First-principles data

| Crystal | System | Method | Remark | Adsorption energy (negative if bound) [eV] |
|---|---|---|---|---|
| Ti(NMe2)4 adsorbed on Si(100)-(2×1), with one NH2 and one H on each dimer, and every NH2 on the same side of the row | adsorbed without dissociation, 0.85/nm² | ωB97M-V//r²SCAN+rVV10 | not checked against measurements | -0.75 |
| SiHCl3 adsorbed on OH-terminated amorphous SiO2 (4.1 OH nm⁻²) | adsorbed without dissociation, 0.69/nm² | ωB97M-V//r²SCAN+rVV10 | the same calculation in r2SCAN+rVV10 missed its lab check; one small patch, and a learned potential made the glass; the surface is metastable, as it has a lower form | -0.68 |
| GaMe3 adsorbed on hydroxylated monoclinic HfO2(-111), with 2.3 terminal OH, 2.3 bridging OH and 2.3 H2O per nm² | adsorbed without dissociation, 0.76/nm² | HSE06-D3//r²SCAN+rVV10 | not checked against measurements; a bond of the surface opens | -1.11 |
| TiBr4-adsorbed hydroxylated α-Al2O3 (0001) surface, 15.3 bridging OH groups/nm² | adsorbed without dissociation, 0.73/nm² | HSE06-D3//r²SCAN+rVV10 | not checked against measurements | -1.92 |